First-principles data

Compound & Symmetry & System & Functional & Remark & Result & experiment \\
\hline
trigonal Cd1 Mg2 Te4 Zn1 & No. 156 & - & PET-OMat-S (machine-learned potential) & without LO-TO splitting & highest zone-center phonon 270 cm-1 & - \\
tetragonal N2 Pd1 Y2 & No. 139 & - & MACE-MPA-0 (machine-learned potential) & without LO-TO splitting & highest zone-center phonon 454 cm-1 & - \\
LuAlO3 & R32 & - & GGA-PBEsol & - & lowest optical phonon at the zone centre (negative if imaginary) 139.2 cm⁻¹; mean lattice thermal conductivity at 300 K 4.795 W/(m K); lattice thermal conductivity across the c axis at 300 K 5.059 W/(m K); lattice thermal conductivity along the c axis at 300 K 4.267 W/(m K); mean lattice thermal conductivity at 300 K with a single isotope of each element 4.795 W/(m K) & LuAlO3 (perovskite, Pnma): thermal conductivity = 11 W/(m K) (single crystal, 298 K, undoped, approximate average of literature data) \\
orthorhombic F5 K1 Rb1 Sc1 & No. 47 & on the lattice of RbKAlF5 & HSE06+BSE & - & binding energy of the lowest direct exciton 3.147 eV; energy of the lowest bright exciton 6.062 eV; refractive index at 589 nm with excitons 1.520 & - \\